Simulation summary

crystal	symmetry	method	formation energy per atom [eV per atom]
monoclinic Pb$_3$Sn$_2$S$_5$	#12	PET-OMat-S (machine-learned potential)	-0.5